Simulation summary

We ran r2SCAN on an interstitial I atom in cubic NiAl (space group Pm-3m, #221) (another low site, I takes a site of Al and pushes that atom out, I next to 8 Ni and 7 Al, one Al atom moved from its own site to a site of Ni, host Ni displaced off the lattice sites, 0.19 Å from the nearest ideal Al site) (remark: not checked against measurements; the lowest interstitial has a host atom off its site, which may take a high barrier to reach; the small cell strains the interstitial, raising its energy) and found that its energy relative to r2SCAN's most stable site (I next to 9 Ni and 6 Al, one Al atom moved onto a site of Ni, host Ni displaced off the lattice sites), without zero-point energy is 0.16 eV. We ran r2SCAN-D4//ωB97X-D3(BJ) on the ligand redistribution In(CH3)3(g) + SiF4(g) → In(CH3)2F(g) + SiF3CH3(g) (remark: not checked against measurements) and found that its enthalpy of the singlet transition state relative to the separated reactants at 298 K is 48.9 kJ/mol.